Computed values

compound, case, functional, remark, isotropic ¹³C hyperfine coupling constant [MHz], axial component b of the carbon-13 hyperfine tensor (A∥ = a + 2b) [MHz]
4H-SiC, "interstitial cobalt (Co_i), 4H polytype, charge 0, spin 1/2, about Cs symmetry, nucleus: C with 4 Si at 1.88 to 1.89 Å, 4.76 Å from the atom with the most spin, mean of 2 alike", r2SCAN on HSE06 geometries, this charge is never the stable one; in a test radical the isotropic part was over 25% off the all-electron value, 6.33, 1.39